First-principles data

Experimentally, unstrained BAs (zincblende, F-43m) has a band gap of 1.82 eV. Calculations on cubic boron arsenide (+2.4% uniaxial strain along [001], other dimensions held) with HSE06@PBE yield a calculated band-gap energy of 1.7 eV.